First-principles data

[PBE] HfTa2C3 in C2/m, +1.5% uniaxial strain parallel to [010]: lattice constant a = 5.524 Å, lattice constant b = 9.743 Å, lattice constant c = 5.536 Å, density = 13.64 g/cm³, mean distance to the nearest neighbour = 2.251 Å, shortest distance from Hf to its first shell of neighbours = 2.281 Å